Computed values

Task: estimate the r2SCAN+rVV10 result for the reaction Si-O + H2 → Si-H + H-O of one molecule with one Si-O bond in amorphous SiO2 containing one OH for every six silicon atoms (simulated as Si36O75H6) (at one 1.63 Å bond picked for a low product, with the attacked Si bonded to 4 O, and the leaving O to 2 Si at an angle of 125° to the bond, in the product) (remark: the glass is a bond-switching model).
Answer: partial charge of the attacked silicon from Bader analysis 3.12 e, Bader charge q(O) of the leaving atom -1.46 e, AIM charge on the attacking hydrogen atom from the reactant molecule -0.66 e and Bader charge q(H) of the transferred atom 0.66 e

Task: estimate the r2SCAN+rVV10 result for the reaction Si-N + H2 → Si-H + H-N of one molecule with one Si-N bond in hydrogenated amorphous silicon carbonitride (SiCN:H) with 39% H (modelled as Si36N22C28H54) (at one 1.78 Å bond picked as typical, with the attacked Si bonded to 3 N and 1 C, and the leaving N to 3 Si at angles of 120° and 125° to the bond, before the molecule comes) (remark: the glass is a bond-switching model).
Answer: partial charge of the attacked silicon from Bader analysis 3.02 e and Bader charge q(N) of the leaving atom -2.29 e

Q: What does r2SCAN+rVV10 give for the reaction Si-O + H2 → Si-H + H-O of one molecule with one Si-O bond in BPSG (Si28B6P4O75 model, Si:B:P = 14:3:2) (initial adsorbate-free structure, one representative bond, r = 1.62 Å, attacked atom Si (neighbors O ×4), leaving atom O (neighbors Si ×2, bond angle 143°)) (remark: the glass is a bond-switching model)?
A: The partial charge of the attacked silicon from Bader analysis is 3.27 e and the Bader charge q(O) of the leaving atom is -1.63 e.

Task: estimate the r2SCAN+rVV10 result for the reaction Si-N + HF → Si-F + H-N of one molecule with one Si-N bond in amorphous Si2N2O network (pre-reaction complex at one 1.75 Å bond chosen for its low TS energy, attacked Si coordinated by 4 N, leaving N by 3 Si at 115° and 154° to that bond) (remark: a learned potential made the glass).
Answer: partial charge of the attacked silicon from Bader analysis 3.10 e, Bader charge q(N) of the leaving atom -2.25 e, Bader charge of the fluorine from the molecule -0.80 e and Bader charge q(H) of the transferred atom 0.71 e

Q: What does r2SCAN+rVV10 give for the reaction Si-Si + H2O → Si-OH + H-Si of one molecule with one Si-Si bond in silicon-rich amorphous SiN:H containing 13 at.% hydrogen (modeled as Si52N56H16) (at one 2.37 Å bond picked for a low product, with the attacked Si bonded to 3 N and 1 Si, and the leaving Si to 3 N and 1 Si at angles of 98°, 98° and 117° to the bond, with the molecule beside it, before it reacts) (remark: the glass is a bond-switching model)?
A: The partial charge of the attacked silicon from Bader analysis is 2.43 e, the Bader charge q(Si) of the leaving atom is 2.17 e, the Bader charge of the oxygen from the molecule is -1.30 e and the Bader charge q(H) of the transferred atom is 0.61 e.

Task: estimate the r2SCAN+rVV10 result for the reaction Si-O + HF → Si-F + H-O of one molecule with one Si-O bond in amorphous porous organosilicate (SiCOH) with a 2:3 molar ratio of methyl groups to silicon (Si27C18O45H54 structural model) (product of the attack on Si with 3 O and 1 C neighbours, at one 1.64 Å bond chosen for a low-lying transition state, the departing O joined to 2 Si at 128° to the bond) (remark: the glass is a bond-switching model).
Answer: partial charge of the attacked silicon from Bader analysis 3.16 e, Bader charge q(O) of the leaving atom -1.47 e, Bader charge of the fluorine from the molecule -0.85 e and Bader charge q(H) of the transferred atom 0.66 e

Task: estimate the r2SCAN+rVV10 result for the reaction Si-H + HF → Si-F + H2 of one molecule with one Si-H bond in amorphous SiC:H dielectric whose H atomic fraction is 42% (represented by Si40C44H60) (at one 1.49 Å bond picked as typical, with the attacked Si bonded to 2 H and 2 C, and the leaving H to 1 Si, at the transition state) (remark: the glass is a bond-switching model).
Answer: partial charge of the attacked silicon from Bader analysis 2.75 e, Bader charge q(H) of the leaving atom -0.45 e, Bader charge of the fluorine from the molecule -0.77 e and Bader charge q(H) of the transferred atom 0.37 e

Task: estimate the r2SCAN+rVV10 result for the reaction Si-O + HBr → Si-Br + H-O of one molecule with one Si-O bond in phosphosilicate glass with one P to eight Si (modelled as Si32P4O74) (at one 1.63 Å bond picked for a low transition state, with the attacked Si bonded to 4 O, and the leaving O to 2 Si at an angle of 126° to the bond, with the molecule beside it, before it reacts) (remark: the glass is a bond-switching model).
Answer: partial charge of the attacked silicon from Bader analysis 3.27 e, Bader charge q(O) of the leaving atom -1.63 e, Bader charge of the bromine from the molecule -0.25 e and Bader charge q(H) of the transferred atom 0.26 e

Task: estimate the r2SCAN+rVV10 result for the reaction Si-O + HCl → Si-Cl + H-O of one molecule with one Si-O bond in amorphous SiO2 network (in the activated complex for reaction at Si in 4-fold O coordination, cleaving a typical 1.62 Å bond to O that links 2 Si at an angle of 142°) (remark: a learned potential made the glass).
Answer: partial charge of the attacked silicon from Bader analysis 3.18 e, Bader charge q(O) of the leaving atom -1.52 e, Bader charge of the chlorine from the molecule -0.69 e and Bader charge q(H) of the transferred atom 0.63 e

Q: What does r2SCAN+rVV10 give for the reaction Si-C + H2 → Si-H + H-C of one molecule with one Si-C bond in a-SiOCN (11 at.% H, Si40O40N18C10H14 supercell) (at one 1.93 Å bond picked as typical, with the attacked Si bonded to 1 O, 1 N and 2 C, and the leaving C to 4 Si at angles of 102°, 107° and 113° to the bond, at the transition state) (remark: the glass is a bond-switching model; other bonds change too)?
A: The partial charge of the attacked silicon from Bader analysis is 2.95 e, the Bader charge q(C) of the leaving atom is -2.43 e, the AIM charge on the attacking hydrogen atom from the reactant molecule is -0.51 e and the Bader charge q(H) of the transferred atom is 0.08 e.

Task: estimate the r2SCAN+rVV10 result for the reaction Si-Si + H2O → Si-OH + H-Si of one molecule with one Si-Si bond in non-crystalline SiOₓ of composition x = 1.75 (Si40O70 cell) (at one 2.35 Å bond picked for a low product and as typical, with the attacked Si bonded to 3 O and 1 Si, and the leaving Si to 3 O and 1 Si at angles of 102°, 103° and 132° to the bond, before the molecule comes) (remark: the glass is a bond-switching model).
Answer: partial charge of the attacked silicon from Bader analysis 2.55 e and Bader charge q(Si) of the leaving atom 2.36 e

Task: estimate the r2SCAN+rVV10 result for the reaction Si-O + HF → Si-F + H-O of one molecule with one Si-O bond in amorphous SiOₓ with x = 1.5 (modelled as Si44O66) (at one 1.63 Å bond picked as typical, with the attacked Si bonded to 3 O and 1 Si, and the leaving O to 2 Si at an angle of 146° to the bond, at the transition state) (remark: the glass is a bond-switching model).
Answer: partial charge of the attacked silicon from Bader analysis 2.51 e, Bader charge q(O) of the leaving atom -1.57 e, Bader charge of the fluorine from the molecule -0.82 e and Bader charge q(H) of the transferred atom 0.69 e